| Compound | Space group | Case | Theory | Remark | Highest zone-center phonon [cm⁻¹] |
|---|---|---|---|---|---|
| LiBaAs | P-6m2 | - | rev-vdW-DF2 | without LO-TO splitting | 352 |
| BaSrGa | No. 216 | - | HISS | without LO-TO splitting | 102 |
| Pb2ZnO2Cl2 | No. 12 | - | r2SCAN+rVV10 | without LO-TO splitting | 577 |
| Ti2RhPtGa2 | P-6m2 | - | SevenNet-l3i5 (machine-learned potential) | without LO-TO splitting | 235 |
| alpha-Ti | P63/mmc | +0.5% uniaxial strain along [11-20] | hybrid DFT (HSE06) | without LO-TO splitting | 178 |
| VTa4 | R-3m | - | PET-OMAD-S (machine-learned potential) | without LO-TO splitting | 186 |
| AlB2-type tantalum diboride | - | - | DFT (LDA) | without LO-TO splitting | 828 |
| argon | No. 194 | P = 3 GPa | optB86b-vdW | without LO-TO splitting | 150 |